* gas-phase dissociation InF3(SMe2)⁻ → InF3⁻ + Me2S: ωB97M-V//ωB97X-D3(BJ) (remark: not checked against measurements) D(0 K) 0.24 eV
* amorphous In-Zn oxide (In:Zn = 1:1), O atom (bonded to 3 In and 1 Zn; 2.86 Å from the defect) at an O vacancy (charge +2; the missing O was bonded to 2 In and 1 Zn; nearest metals In at 2.1 Å, Zn at 2.2 Å, In at 2.3 Å, Zn at 2.9 Å and In at 2.9 Å): DFT (r2SCAN) (remark: such values missed their lab check; a learned potential made the glass) electric quadrupole coupling constant C_Q of the O-17 nucleus 2.60 MHz, asymmetry η_Q of the quadrupole coupling tensor 0.54
* clean (0001) facet of Ru, reaction Ru(tmm)(CO)3 → Ru(tmm)(CO)2* + CO* (Ru(tmm)(CO)3 = tricarbonyl(trimethylenemethane)ruthenium) at a full inhibitor layer of acetylacetone (enol) (bound by Hacac → C5H7O2* + ½ H2; 2.5 per nm²), 1.57 nm² cell, gas at 10 Pa: transition-state theory on r²SCAN+rVV10 (remark: not checked against measurements; from a constrained structure, not a true saddle; the inhibitors move aside, over an unknown barrier; the top may be a constrained point on the way into the layer; with estimated vibrations) Arrhenius activation energy referenced to the adsorbed state at 250 °C 0.77 eV, log10 A (s⁻¹), reaction from the adsorbed state, 250 °C 12.8, log10(k/s⁻¹) from the adsorbed state at 250 °C 5.4, decadic logarithm of the reverse reaction rate constant, k in s⁻¹, at 250 °C -13.6, decadic logarithm of the reaction probability per incident molecule at 250 °C -7.3
* the aqueous oxidation of the Si-H bond of Si(GeH3)F2-H (a cluster model of SiGe) by H2O2, 3 further explicit waters, etchant at 1 mol/L, multistep oxidation: ωB97M-V/SMD//B3LYP-D4 (remark: this method missed its lab check; probably too high, as this functional overestimates saddles with a long O-O bond) ΔG‡ component at 25 °C from the electronic energy in vacuum 28.4 kJ mol⁻¹, implicit solvation contribution to the free energy barrier at 25 °C 18.7 kJ mol⁻¹, ZPE contribution to ΔG‡ at 25 °C -3.8 kJ mol⁻¹, ΔH‡_thermal (25 °C, excl. ZPE) -1.1 kJ mol⁻¹, entropic component of the activation free energy (−TΔS, 25 °C) 53.6 kJ mol⁻¹
* the reaction CH2CC* → CH2* + C2* on Si-terminated MnP-type RhSi(011) (axes b < a < c): harmonic transition-state theory on optB88-vdW//rev-vdW-DF2 (remark: the same calculation in rev-vdW-DF2 missed its lab check on barriers) lg(k_fwd/s⁻¹) at 200 °C 1.3, lg(k_fwd/s⁻¹) at 300 °C 3.4, lg(k_fwd/s⁻¹) at 400 °C 4.9, log10 of the backward rate constant in site⁻¹ s⁻¹ at 300 °C and unit coverages 8.1
* monoclinic HfO2 (space group P21/c, no. 14), substitutional Ni impurity at the Hf site (Ni_{Hf}), charge -2, spin 1, about C1 symmetry, nucleus: Ni with 4 O at 1.97 to 2.20 Å, part of the defect and with the most spin: r²SCAN on HSE06 geometries (remark: transition-metal guests' couplings missed their lab check; the orbital term is left out, and may be large) dipolar hyperfine parameter T for ⁶¹Ni (A_∥ = A_iso + 2T) 3.23 MHz
* Cu solute at the Σ9 (221)[1-10] STGB in fcc Rh, substituting for Rh, 2.31 solute atoms per nm²: PBEsol + Landauer transport (remark: the same calculation in r2SCAN missed its lab check on pure metals' clean boundaries; may not be converged) ΔRA relative to the clean boundary 0.083 fΩ m², resistance–area product (RA) 0.490 fΩ m², average electron reflection coefficient 52.4 %, ballistic Landauer conductance per unit area 1.069 ×10¹⁵ S/m²
* low-density a-InGaZnO4 (ρ = 5.24 g/cm³), O atom (bonded to 1 Ga and 2 Zn; 3.84 Å from the defect) at interstitial H (charge -1; as a hydroxyl; nearest metals Zn at 2.5 Å, Ga at 2.5 Å, In at 2.6 Å, In at 2.7 Å and Zn at 3.0 Å): LAK on r²SCAN geometries (remark: such values missed their lab check; a learned potential made the glass; metals trap two of the electrons, and in HSE06 such forms are almost never as stable as charge +1; includes a lasting rearrangement of the glass) electric quadrupole coupling constant C_Q of the O-17 nucleus 4.47 MHz
* gaseous MoCpH(CO)2, name: dicarbonyl(cyclopentadienyl)hydridomolybdenum: r²SCAN-D4//ωB97X-D3(BJ) (remark: a ground state's spin is unsure) electronic energy of the triplet state with respect to the singlet state 0.19 eV
* WCl6 on the Si(100)-(2×1):H surface, one H on every dimer atom, coverage 0.85 per nm², intact: rev-vdW-DF2//r²SCAN+rVV10 (remark: not checked against measurements; the gap nearly closes, so it's sensitive to the cell and method) energy of adsorption, negative when adsorption is favorable -0.56 eV
* bare Mo(110), reaction CF3COOH → C2OF3* + O* + H* (in which further bonds part too), 1.12 nm² cell, gas at 10 Pa: transition-state theory on rev-vdW-DF2//r²SCAN+rVV10 (remark: this method missed its lab check on sticking probabilities) Arrhenius activation energy referenced to the adsorbed state at 250 °C 0.45 eV, log10(k/s⁻¹) from the adsorbed state at 250 °C 8.8, decadic logarithm of the reaction probability per incident molecule at 250 °C 0.0
* H-loss channel forming P(O)H⁻ in DEA to gaseous P(O)H2: PBE0-D3(BJ)//ωB97X-D3(BJ) (remark: not checked against measurements) thermochemical onset at 0 K 1.00 eV
* sapphire (Al2O3), substitutional C impurity at the O site (C_{O}), charge -2, C1 symmetry: DFT (r2SCAN) mean separation of the defect's carbon atom from 3 neighbouring aluminum atoms 1.901 angstrom, total spin moment m_spin 0 Bohr magnetons
* first transition state in the aqueous cleavage of the Si-Si bond of Si(SiH3)2(OH)-SiH3 (a cluster model of silicon) by F⁻, no further explicit waters, etchant at 1 mol/L, associative path; at this point: Si-F forms: B3LYP-D4/C-PCM Si–Si_LG distance (LG: leaving group) 2.342 angstrom, imaginary frequency magnitude 124 cm⁻¹, Si-F distance (forming bond) 2.350 angstrom, ∠(forming bond, bond to LG) 76 °
* SiO2 (space group P3121, no. 152), α-quartz structure, in tension along [2-1-13], other stresses relaxed: DFT (r2SCAN) (remark: the indices depend on the axes' setting, which may be turned 180° about c from the usual one) interatomic distance of the most elongated Si-O neighbor pair at 6.9% strain in tension 1.625 angstrom, interatomic distance of the most elongated Si-O neighbor pair at 7.2% strain in tension 1.626 angstrom, interatomic distance of the most elongated Si-O neighbor pair at 7.5% strain in tension 1.628 angstrom, interatomic distance of the most elongated Si-O neighbor pair at 8.8% strain in tension 1.634 angstrom, interatomic distance of the most elongated Si-O neighbor pair at 10% strain in tension 1.641 angstrom, interatomic distance of the most elongated Si-O neighbor pair at 12.5% strain in tension 1.656 angstrom
* amorphous 4:2:3 indium-gallium-zinc oxide, O atom (bonded to 2 In and 2 Zn; 2.95 Å from the defect) at an O vacancy holding one H (charge +1; as H on metal; the missing O was bonded to 2 In and 2 Ga; nearest metals Ga at 1.8 Å, Ga at 2.1 Å, In at 2.5 Å, In at 2.5 Å and Zn at 3.2 Å): DFT (r2SCAN) (remark: not checked against measurements; a learned potential made the glass; without the cell's charged background, about 0.2 eV higher per unit of positive charge; with the core hole its sign may differ) initial-state O 1s core-level binding energy shift relative to the O average in the defect-free film 0.06 eV, initial-state contribution to the O 1s binding energy shift, referenced to the same atom with no defect present 0.02 eV
* intermediate of the gas-phase ligand exchange WH2Cp2 + AlH3 → WH3Cp + AlH2Cp, singlet, with both the old and the new bonds: r²SCAN-D4//ωB97X-D3(BJ) (remark: not checked against measurements; strong spin-orbit coupling is left out) H(298 K) − ΣH(free reactants, 298 K) -19.4 kJ mol⁻¹
* ion-pair production in the gas phase (e + AlH2(OSiH3) → AlH(OSiH3)⁺ + H⁻ + e): B2GP-PLYP-D3(BJ)//ωB97X-D3(BJ) (remark: not checked against measurements) thermochemical onset at 0 K 9.93 eV
* amorphous 3:1:2 indium-gallium-zinc oxide, Zn atom (bonded to 4 O at 1.92 to 2.03 Å), defect-free, quenched sample 7: LAK on r²SCAN geometries (remark: such values missed their lab check; a learned potential made the glass) ⁶⁷Zn C_Q 18.5 MHz
* Ga(tBu)3 adsorbed on bare Cu(111), coverage 0.67 per nm², intact: r²SCAN+rVV10 (remark: this method missed its lab check) energy of adsorption, negative when adsorption is favorable -1.12 eV
* bare Ir(111), C atom (bonded to 3 H and N; one of 2 alike) of intact adsorbed HNMe2, coverage 0.98 per nm²: PBEsol ΔSCF on r²SCAN+rVV10 geometries (remark: not checked against measurements) core-level C 1s binding-energy shift (relative to C bonded to 3 H and N in gaseous HNMe2, after adding the adsorbate-free surface's work function) -0.48 eV
* tungsten nitride W2N (space group I41/amd, no. 141), random substitution of nitrogen by chlorine, 12.0 per 100 lattice sites, or 36% of the N sites: DFT-PBEsol (remark: the lattice partly rebuilt itself on relaxing; a cell changed shape, which a film might not allow; not fully relaxed) density of states at the Fermi level 0.49 states/(eV atom)
* reactant complex of the gas-phase reaction MoH2Cp2 + C6H5OH → MoH(OC6H5)Cp2 + H2, singlet; second reactant: a molecular model of a phenolic hydroxyl; surface modeled: an oxidised carbon mask, or a resist: ωB97X-D3(BJ) relative entropy at 298 K and 1 bar (vs. separated reactants) -158.1 J/(mol K), Σq_Hirshfeld (atoms of reactant 1) 0.09 e
* Ta(NH2)Br5*-to-Ta(HBr)(NH)Br4* step on an ε-TaN(10-11) slab terminated by N atoms: optB88-vdW//rev-vdW-DF2 (remark: the same calculation in rev-vdW-DF2 missed its lab check; the barrier may be far too high, as the path may not begin at the reactant's lowest pose) activation energy from the adsorbed reactant 2.07 eV
* KCu2Se2 (space group I4/mmm): DFT (r2SCAN) a-axis length 3.924 angstrom, lattice constant c 13.902 angstrom
* P4mm PbTiO3(001) ferroelectric capacitor with RuO2-terminated SrRuO3(001) top and bottom electrodes in short circuit, 17 cation planes thick, ending in PbO, cubic perovskite SrRuO3 strained to fit the film, abrupt single-domain model, with Ba in place of all the outermost cations at its top interface, polarized away from the top interface: TASK on r²SCAN+rVV10 geometries (remark: not checked against measurements; sensitive to spin; a band edge is near the Fermi level in r2SCAN+rVV10, so carriers may spill into the film; a band edge is near the Fermi level in r2SCAN+rVV10, so carriers may spill into the film in the reference capacitor) top-interface n-type SBH change from its stoichiometric value 0.26 eV
* gas-phase reaction Hf(OMe)4 + H2O → Hf(OH)(OMe)3 + MeOH: transition-state theory on r²SCAN-D4//PBE0-D3(BJ) (remark: not checked against measurements; the saddle lies below the separated products; the reactants first form a complex; the barrier from the reactants' complex may be much higher) log10(k′/s⁻¹), with k′ the pseudo-first-order rate constant at 100 Pa co-reactant and 200 °C 4.8, log10(k′/s⁻¹), with k′ the pseudo-first-order rate constant at 100 Pa co-reactant and 300 °C 4.6, log10(k′/s⁻¹), with k′ the pseudo-first-order rate constant at 100 Pa co-reactant and 400 °C 4.4
* amorphous 1:2:1 indium-gallium-zinc oxide, In atom (neighbours O at 2.09, 2.13, 2.14, 2.20 and 2.27 Å; nearest metal Zn at 3.22 Å; 3.78 Å from the defect) at an O vacancy (charge +1; the missing O was bonded to 3 In and 1 Ga; nearest metals In at 2.4 Å, In at 2.4 Å, In at 2.6 Å, Ga at 2.9 Å and Zn at 3.1 Å): LAK on r²SCAN geometries (remark: a learned potential made the glass; it may ionize in a larger cell; this form is never the stable one in HSE06) s-orbital spin population in the atom's PAW sphere 0.003 electrons, n_p↑ − n_p↓ within the atomic PAW sphere 0.000 electrons, spin-up minus spin-down d occupation in the atom's PAW sphere 0.000 electrons
* gaseous GeH2(OH)2, name: dihydroxygermane: ωB97M-V//ωB97X-D3(BJ) (remark: the ion is at best metastable) Ge-centred 4p character of the orbital holding the additional electron in the structurally relaxed anion 46 %, O-centred 2p character of the orbital holding the additional electron in the structurally relaxed anion 25 %, Ge-centred 4s character of the orbital holding the additional electron in the structurally relaxed anion 15 %, H-centred 1s character of the orbital holding the additional electron in the structurally relaxed anion 4 %, added-electron orbital character not attributable to occupied free-atom shells (geometry-optimized anion) 8 %, excess-electron orbital RMS radius (optimised anion) 2.1 angstrom
* the first intermediate in the aqueous cleavage of the Si-N bond of Si(NH2)3-N(SiH3)2 (a cluster model of silicon nitride) by H3PO4 with H3O⁺, 3 further explicit waters, etchant at 1 mol/L, its parts already together, associative path; at this point: adduct: ωB97M-V/SMD//B3LYP-D4 Si–N(leaving group) Wiberg bond index 0.70, IAO charge on the central Si atom 1.73 e, partial charge on the leaving nitrogen from intrinsic atomic orbital analysis -1.33 e, Wiberg bond order of the new Si–O bond 0.63
* the reaction AlH2* → AlH* + H* on Al/Co-terminated CoAl(110): optB88-vdW//rev-vdW-DF2 (remark: this method puts whole depositions too far uphill) energy of reaction with all species adsorbed separately -0.09 eV
* F⁻-mediated splitting of Ge(GeH3)(SiH3)(OH)-SiH3 (SiGe model cluster) at its Ge–Si bond under aqueous conditions, 3 further explicit waters, etchant at 1 mol/L, direct path with no adduct: r²SCAN-D4/SMD//B3LYP-D4 (remark: this method missed its lab check; the change with temperature is unreliable; rough, as its top isn't a saddle; ωB97M-V's barriers for Ge and SiGe are far above those from measured etch rates) log10 of the Eyring rate constant per bond (s⁻¹) at 80 °C and 1 M etchant -9.6